Calculated properties

- monoclinic La4Mn3O12 [C2/m]: r2SCAN meta-GGA shear modulus G 63 GPa, Young's modulus (Y) 167 GPa